Simulation summary

ωB97X-D3(BJ) predicts that the product complex of the gas-phase ligand exchange Rh(C2H4)2Cp + AlH3 → RhH(C2H4)2 + AlH2Cp (total electron spin 0) has a separation of the aluminum and carbon atoms between which the reaction forms a bond of 2.08 Å and a MBO(Al–C) for the bond formed during the reaction of 1.35. ωB97X-D3(BJ) predicts that the gas-phase insertion Al(CH3CH(CH3)O)(CH3)2 + SiCl2 → Al(CH3CH(CH3)O)(SiCl2CH3)(CH3) has an internuclear separation of the reacting Al–C bond in the first reactant of 1.95 Å, an Al–C Mayer bond order in the first reactant (reacting bond) of 1.08 and a q(Al) (Hirshfeld, reactant 1) of 0.61 e.